Calculated properties

* gas-phase dissociative ionization e⁻ + Ta(OEt)4 → Ta(OEt)3 + OEt⁺ (rearranged) + 2 e⁻: B2GP-PLYP-D3(BJ)//ωB97X-D3(BJ) (remark: not checked against measurements) thermochemical threshold energy at 0 K 10.12 eV
* clean Si(001)-(2×1), reaction GeCl2(g) → GeCl2* (addition to dangling bonds; the Ge atom bridges the two sites) at neighbouring atoms of two dimers in one row (bare Ge and bare Ge), periodic surface cell, 2.36 nm²: r2SCAN+rVV10 (remark: a state with two lone dangling bonds may have a lower, spin-polarized form) zero-point correction to the reaction energy (from the separated reactants to the product) 0.05 eV